DFT results

Q: What does PBE0-D3(BJ)/SMD//B3LYP-D4 with 12 explicit outer waters give for [Cu(H<sub>2</sub>O)<sub>6</sub>]²⁺ + C<sub>2</sub>H<sub>2</sub>N<sub>3</sub>⁻ = [Cu(C<sub>2</sub>H<sub>2</sub>N<sub>3</sub>)(H<sub>2</sub>O)<sub>5</sub>]⁺ + H<sub>2</sub>O (aqueous) (ligand, in any protonation state: 1,2,4-triazole) (remark: the same calculation in ωB97M-V/SMD missed its lab check; the method's mean absolute error on like measurements is 2.2 log units)?
A: The binding constant expressed as log10 K at 25 °C is 9.2.

Task: estimate the PBE0-D3(BJ)/SMD//B3LYP-D4 with no outer waters result for the ligand exchange [Au(H<sub>2</sub>O)<sub>4</sub>]³⁺ + Br⁻ → [AuBr(H<sub>2</sub>O)<sub>3</sub>]²⁺ + H<sub>2</sub>O in water (remark: the same calculation in ωB97M-V/SMD missed its lab check; the method's mean absolute error on like measurements is 8.8 log units).
Answer: binding constant expressed as log10 K at 25 °C 28.2

Task: estimate the LC-ωPBE-D3(BJ)/SMD//B3LYP-D4 with no outer waters result for the aqueous equilibrium [In(H2O)6]³⁺ + SO4²⁻ ⇌ [In(SO4)(H2O)5]⁺ + H2O (ligand, in any protonation state: sulfate) (remark: the same calculation in ωB97M-V/SMD missed its lab check; the method's mean absolute error on like measurements is 8.8 log units).
Answer: binding constant expressed as log10 K at 25 °C 15.6

Q: What does ωB97M-V/C-PCM//B3LYP-D4 with no outer waters give for the aqueous equilibrium [In(H2O)6]³⁺ + C2H8N2 ⇌ [In(C2H8N2)(H2O)4]³⁺ + 2 H2O (ligand, in any protonation state: ethylenediamine) (remark: the same calculation in ωB97M-V/SMD missed its lab check)?
A: The binding constant expressed as log10 K at 25 °C is 22.7.

Q: What does r2SCAN-D4/SMD//B3LYP-D4 with 12 explicit outer waters give for the complexation reaction [PtCl2(H2O)2] + Cl⁻ ⇌ [PtCl3(H2O)]⁻ + H2O in aqueous solution (remark: the same calculation in ωB97M-V/SMD missed its lab check; the method's mean absolute error on like measurements is 1.9 log units)?
A: The binding constant expressed as log10 K at 25 °C is 3.6.

Task: estimate the ωB97M-V/C-PCM//B3LYP-D4 with no outer waters result for [Cd(H<sub>2</sub>O)<sub>7</sub>]²⁺ + HO<sub>2</sub>⁻ = [Cd(HO<sub>2</sub>)(H<sub>2</sub>O)<sub>5</sub>]⁺ + 2 H<sub>2</sub>O (aqueous) (ligand, in any protonation state: peroxide) (remark: the same calculation in ωB97M-V/SMD missed its lab check; a structure keeps a stray imaginary mode).
Answer: binding constant expressed as log10 K at 25 °C 16.2

Q: What does ωB97M-V/C-PCM//B3LYP-D4 with no outer waters give for the reaction [In(HO<sub>2</sub>)<sub>2</sub>(H<sub>2</sub>O)<sub>5</sub>]⁺ + HO<sub>2</sub>⁻ ⇌ [In(HO<sub>2</sub>)<sub>3</sub>(H<sub>2</sub>O)<sub>3</sub>] + 2 H<sub>2</sub>O in aqueous solution (ligand, in any protonation state: peroxide) (remark: the same calculation in ωB97M-V/SMD missed its lab check)?
A: The binding constant expressed as log10 K at 25 °C is 21.2.

Q: What does PBE0-D3(BJ)/SMD//B3LYP-D4 with 12 explicit outer waters give for the ligand substitution [Cd(H<sub>2</sub>O)<sub>7</sub>]²⁺ + C<sub>3</sub>H<sub>4</sub>N<sub>2</sub> ⇄ [Cd(C<sub>3</sub>H<sub>4</sub>N<sub>2</sub>)(H<sub>2</sub>O)<sub>5</sub>]²⁺ + 2 H<sub>2</sub>O in aqueous medium (ligand, in any protonation state: pyrazole) (remark: the same calculation in ωB97M-V/SMD missed its lab check; the method's mean absolute error on like measurements is 2.2 log units)?
A: The binding constant expressed as log10 K at 25 °C is 5.5.

Task: estimate the ωB97M-V/C-PCM//B3LYP-D4 with no outer waters result for the aqueous-phase equilibrium with reactants [Ag(H<sub>2</sub>O)<sub>5</sub>]⁺ + C<sub>3</sub>H<sub>4</sub>N<sub>2</sub> and products [Ag(C<sub>3</sub>H<sub>4</sub>N<sub>2</sub>)(H<sub>2</sub>O)<sub>2</sub>]⁺ + 3 H<sub>2</sub>O (ligand, in any protonation state: imidazole) (remark: the same calculation in ωB97M-V/SMD missed its lab check; a structure keeps a stray imaginary mode).
Answer: binding constant expressed as log10 K at 25 °C 4.7

Task: estimate the PBE0-D3(BJ)/SMD//B3LYP-D4 with no outer waters result for the ligand substitution [Pb(H<sub>2</sub>O)<sub>6</sub>]²⁺ + C<sub>3</sub>H<sub>4</sub>N<sub>2</sub> ⇄ [Pb(C<sub>3</sub>H<sub>4</sub>N<sub>2</sub>)(H<sub>2</sub>O)<sub>3</sub>]²⁺ + 3 H<sub>2</sub>O in aqueous medium (ligand, in any protonation state: imidazole) (remark: the same calculation in ωB97M-V/SMD missed its lab check; the method's mean absolute error on like measurements is 8.8 log units).
Answer: binding constant expressed as log10 K at 25 °C 4.2

Q: What does r2SCAN-D4/SMD//B3LYP-D4 with 12 explicit outer waters give for the anation of [Fe(H<sub>2</sub>O)<sub>6</sub>]³⁺ by CN⁻ in aqueous medium to yield [Fe(CN)(H<sub>2</sub>O)<sub>5</sub>]²⁺ and H<sub>2</sub>O (ligand, in any protonation state: cyanide) (remark: the same calculation in ωB97M-V/SMD missed its lab check; the method's mean absolute error on like measurements is 1.9 log units; a structure keeps a stray imaginary mode)?
A: The binding constant expressed as log10 K at 25 °C is 6.9.

Q: What does ωB97M-V/C-PCM//B3LYP-D4 with no outer waters give for the aqueous-phase equilibrium with reactants [Cu(H<sub>2</sub>O)<sub>4</sub>]⁺ + C<sub>2</sub>H<sub>3</sub>N<sub>3</sub> and products [Cu(C<sub>2</sub>H<sub>3</sub>N<sub>3</sub>)(H<sub>2</sub>O)<sub>2</sub>]⁺ + 2 H<sub>2</sub>O (ligand, in any protonation state: 1,2,4-triazole) (remark: the same calculation in ωB97M-V/SMD missed its lab check)?
A: The binding constant expressed as log10 K at 25 °C is 4.9.